Computed values

ordered Mo0.5W0.5O3 (P-1) | rev-vdW-DF2 | mixing energy relative to MoO3 and WO3 in the P21/m structure: 3.098 meV per atom